Simulation summary

arsenopyrite-type IrN2 (uniaxial strain ε = +1.2% along [010]) was studied in SevenNet-l3i5 (machine-learned potential), where its volume per atom equals 9 Å³ per atom.
Within HISS, Hf1 Pd2 Pt1 (I4/mmm) is found to have a volume per atom of 16 Å³ per atom.
Within HISS, La2 Mg1 N1 Zn1 (P4/mmm) (under 1.5 GPa) is found to have a volume per atom of 22 Å³ per atom.
B1 C1 Li1 (P-6m2) was studied in DFT-HSE06, where its volume per atom equals 8 Å³ per atom.
F4 La1 Lu3 O4 (Imm2) was studied in DFT-PBEsol, where its volume per atom equals 14 Å³ per atom.
O3 Se1 Sn1 Sr2 (Ama2) was studied in DFT-HSE06, where its volume per atom equals 21 Å³ per atom.
Al1 Co5 In2 (I4/mmm) was studied in MACE-MPA-0 (machine-learned potential), where its volume per atom equals 13 Å³ per atom.
As1 In4 P1 Sb2 (Pmm2) (biaxially strained by +1% in the (001) plane) was studied in DFT-r2SCAN, where its volume per atom equals 31 Å³ per atom.